Relaxed structures from a DFT study of Al on Si's site next to Te on Si's site in Si (Fd-3m)

They can include metastable forms and reference structures, such as a clean host or a free molecule. Learned potentials proposed many of the starting structures, and made any amorphous part.

A periodic cell (AlSi254Te, net moment 1 μB), relaxed in r2SCAN:
256
Lattice="-10.8885 10.8885 10.8885 10.8885 -10.8885 10.8885 10.8885 10.8885 -10.8885" pbc="T T T"
Si 9.525 9.526 -9.525
Si 10.896 8.17 -8.17
Si 8.165 10.889 -8.165
Si 9.532 6.809 -6.809
Si 14.987 6.787 -6.787
Si 6.805 9.527 -6.804
Si 12.23 9.544 -6.787
Si 9.522 12.251 -6.801
Si 10.89 5.447 -5.446
Si 16.331 5.426 -5.426
Si 8.168 8.167 -5.444
Si 5.444 10.887 -5.444
Si 10.869 10.888 -5.426
Si 8.162 13.61 -5.443
Si 9.527 4.084 -4.083
Si 14.972 4.071 -4.071
Si 6.805 6.808 -4.084
Si 12.252 6.809 -4.088
Si 4.083 9.528 -4.082
Si 9.515 9.529 -4.071
Si 6.803 12.248 -4.081
Si 5.453 2.768 -2.767
Si 10.889 2.724 -2.724
Si 16.332 2.715 -2.714
Si 8.167 5.446 -2.724
Si 13.61 5.445 -2.724
Si 5.445 8.168 -2.722
Si 10.888 8.167 -2.724
Si 2.726 10.888 -2.716
Si 8.158 10.889 -2.715
Si 5.443 13.608 -2.722
Si 3.901 1.534 -1.533
Si 9.534 1.359 -1.358
Si 14.972 1.357 -1.356
Si 20.411 1.361 -1.36
Si 6.802 4.091 -1.358
Si 12.251 4.085 -1.361
Si 17.691 4.082 -1.359
Si 4.08 6.811 -1.362
Si 9.528 6.808 -1.361
Si 1.365 9.529 -1.354
Si 6.8 9.529 -1.357
Si 4.083 12.25 -1.358
Si 9.525 12.248 -1.359
Si 6.804 14.968 -1.36
Si 4.065 17.658 -1.378
Te 5.498 0.055 -0.055
Si 2.665 18.999 -0.071
Si 10.896 -0.002 0.003
Si 16.333 -0.001 0.002
Si 21.77 0 0.001
Si 13.611 2.722 -0.001
Si 19.051 2.723 0.001
Si 2.671 2.761 0.028
Si 8.21 2.767 -0.009
Si 16.33 5.445 0
Si 5.441 5.453 0.003
Si 10.902 5.46 -0.002
Si 2.722 8.168 0.004
Si 8.165 8.168 -0.001
Si -0.001 10.889 0.002
Si 5.442 10.89 0.002
Si 10.888 10.887 0
Si 2.72 13.611 0
Si 8.166 13.608 0.001
Si 5.443 16.327 0.001
Si 1.342 17.675 1.345
Si 9.54 -1.365 1.365
Si 14.972 -1.36 1.361
Si 1.324 1.379 1.379
Si 12.254 1.362 1.363
Si 17.693 1.358 1.36
Si 4.078 4.097 1.365
Si 9.552 4.109 1.372
Si 14.971 4.082 1.361
Si 1.358 6.809 1.362
Si 6.805 6.811 1.363
Si 12.257 6.814 1.362
Si -1.363 9.528 1.361
Si 4.083 9.529 1.361
Si 9.525 9.528 1.361
Si 6.801 12.25 1.36
Si 1.359 12.251 1.362
Si 4.08 14.97 1.363
Al 3.947 -1.496 1.497
Si 6.976 1.533 1.542
Si 10.894 -2.729 2.729
Si 16.334 -2.718 2.719
Si 13.611 -0.004 2.721
Si -0.026 2.745 2.725
Si 10.894 2.723 2.724
Si 16.331 2.717 2.718
Si 13.61 5.443 2.721
Si 2.714 5.451 2.729
Si 8.166 5.451 2.724
Si -0.002 8.168 2.722
Si 5.439 8.168 2.721
Si 10.886 8.167 2.721
Si -2.723 10.89 2.721
Si 2.725 10.891 2.719
Si 8.16 10.888 2.717
Si 0 13.613 2.722
Si 5.443 13.611 2.724
Si -2.72 16.333 2.722
Si 2.725 16.341 2.719
Si 5.515 -2.778 2.778
Si 8.204 -0.027 2.772
Si 2.665 0.072 2.778
Si 5.416 2.761 2.772
Si 9.528 -4.087 4.088
Si 14.97 -4.075 4.075
Si 6.822 -1.378 4.12
Si 12.252 -1.361 4.086
Si 4.065 1.379 4.12
Si 9.548 1.367 4.104
Si 14.972 1.355 4.079
Si 1.356 4.085 4.088
Si 6.81 4.105 4.104
Si 12.252 4.083 4.084
Si 17.692 4.076 4.075
Si -1.363 6.805 4.08
Si 4.082 6.809 4.086
Si 9.526 6.809 4.084
Si 14.97 6.803 4.08
Si 1.369 9.527 4.075
Si 6.798 9.529 4.079
Si 12.246 9.527 4.08
Si 9.519 12.249 4.075
Si -1.361 12.25 4.081
Si 4.082 12.251 4.084
Si 1.364 14.977 4.08
Si 6.806 14.967 4.087
Si 10.891 -5.447 5.447
Si 16.335 -5.429 5.429
Si 2.725 -2.718 5.436
Si 13.611 -2.721 5.446
Si 8.165 2.722 5.449
Si 13.611 2.711 5.437
Si -0.004 5.448 5.447
Si 10.885 5.442 5.441
Si 16.328 5.429 5.429
Si -2.723 8.165 5.438
Si 2.722 8.168 5.446
Si 8.155 8.168 5.437
Si 13.603 8.16 5.438
Si 0.014 10.891 5.429
Si 5.442 10.89 5.445
Si 10.872 10.885 5.429
Si -2.721 13.613 5.443
Si 2.721 13.613 5.444
Si 8.164 13.607 5.446
Si 8.188 -2.725 5.47
Si 5.443 0 5.45
Si 10.903 -0.004 5.46
Si 2.719 2.745 5.469
Si 5.44 5.46 5.46
Si 9.523 -6.806 6.806
Si 14.96 -6.779 6.779
Si 6.805 -4.087 6.81
Si 12.248 -4.079 6.806
Si 4.08 -1.363 6.807
Si 9.541 -1.361 6.822
Si 1.356 1.362 6.81
Si 6.804 1.361 6.81
Si 12.257 1.36 6.813
Si -1.362 4.08 6.806
Si 4.082 4.098 6.822
Si 9.526 4.083 6.809
Si 14.971 4.067 6.792
Si -4.079 6.785 6.784
Si 1.364 6.805 6.806
Si 6.803 6.814 6.813
Si 12.245 6.801 6.804
Si -1.336 9.517 6.78
Si 4.082 9.528 6.807
Si 9.51 9.528 6.791
Si -4.087 12.247 6.798
Si 6.803 12.248 6.807
Si 1.363 12.25 6.804
Si 13.607 5.42 8.144
Si -5.472 8.117 8.128
Si 10.863 8.164 8.144
Si -2.678 10.898 8.121
Si 10.883 -8.167 8.167
Si 8.164 -5.445 8.17
Si 13.608 -5.437 8.166
Si 5.443 -2.723 8.167
Si 10.895 -2.721 8.178
Si 2.72 0 8.167
Si 8.166 -0.001 8.169
Si -0.002 2.721 8.17
Si 5.442 2.723 8.169
Si 10.886 2.719 8.168
Si -2.724 5.44 8.167
Si 8.162 5.443 8.168
Si 2.722 5.452 8.177
Si 0.006 8.165 8.166
Si 5.442 8.172 8.172
Si 2.723 10.89 8.167
Si 8.163 10.888 8.166
Si -3.911 9.346 9.355
Si 12.228 -6.783 9.522
Si 4.082 -4.084 9.527
Si 9.519 -4.074 9.529
Si 1.359 -1.361 9.527
Si 6.801 -1.36 9.528
Si 4.083 1.358 9.528
Si 9.525 1.359 9.529
Si 1.369 4.075 9.529
Si 6.803 4.082 9.529
Si 12.245 4.079 9.527
Si -1.34 6.785 9.522
Si 4.084 6.81 9.534
Si 9.522 6.802 9.527
Si 1.365 9.526 9.527
Si 6.804 9.529 9.531
Si 12.212 9.51 9.511
Si 10.872 -5.429 10.893
Si 2.725 -2.718 10.886
Si 8.16 -2.717 10.89
Si 5.442 -0.001 10.888
Si 2.726 2.717 10.89
Si 8.158 2.715 10.889
Si 0.014 5.429 10.892
Si 5.444 5.444 10.89
Si 10.869 5.426 10.889
Si -2.685 8.117 10.916
Si 2.723 8.168 10.893
Si 8.165 8.166 10.889
Si 9.51 -6.791 12.25
Si 6.798 -4.078 12.249
Si 4.083 -1.36 12.248
Si 1.365 1.355 12.248
Si 6.8 1.357 12.249
Si -1.348 4.067 12.25
Si 4.083 4.082 12.25
Si 9.515 4.071 12.249
Si -4.067 6.769 12.267
Si 1.364 6.803 12.25
Si 6.805 6.805 12.25
Si 8.154 -5.436 13.61
Si 5.439 -2.721 13.609
Si 2.722 -0.004 13.609
Si 0.007 2.711 13.61
Si 5.445 2.722 13.609
Si -2.701 5.419 13.613
Si 2.723 5.443 13.61
Si 6.805 -1.363 14.967
Si 4.08 1.362 14.967
Si 1.359 4.083 14.968
Si 6.805 4.085 14.969
Si 5.441 -0.002 16.324
Si 2.719 2.723 16.326
Si 4.078 -1.365 17.681
Si 1.34 1.367 17.672
Si 2.671 -0.027 19.017
